When triclinic TiV12Mo6 (P-1) is calculated with r2SCAN meta-GGA, the mean Bader atomic volume of titanium is 10.9 Å^3, the mean Bader atomic volume of vanadium is 12.4 Å^3 and the mean Bader atomic volume of molybdenum is 18.2 Å^3.
We ran r2SCAN meta-GGA on Ni3TiTe4 (P-43m) and found that its mean Bader atomic volume of nickel is 15.8 Å^3, its mean Bader atomic volume of titanium is 10.8 Å^3 and its mean Bader atomic volume of tellurium is 32.2 Å^3.
When monoclinic CsFeF3 (C2/c) is calculated with r2SCAN+U, the mean Bader atomic volume of cesium is 30.2 Å^3, the mean Bader atomic volume of iron is 9.8 Å^3 and the mean Bader atomic volume of fluorine is 13.9 Å^3.
When tetragonal Y2Ag3AuAl4 (P-4m2) is calculated with r2SCAN meta-GGA, the mean Bader atomic volume of yttrium is 17.1 Å^3, the mean Bader atomic volume of silver is 29.1 Å^3, the mean Bader atomic volume of gold is 29.7 Å^3 and the mean Bader atomic volume of aluminum is 11.6 Å^3.